Ca_i in amorphous HfO2, q = +2, ensemble mean over amorphous models, lowest-energy site in each by r²SCAN (remark: this method missed its lab check; a learned potential made the glass) → shortest Ca–X distance (X = any atom) 2.25 Å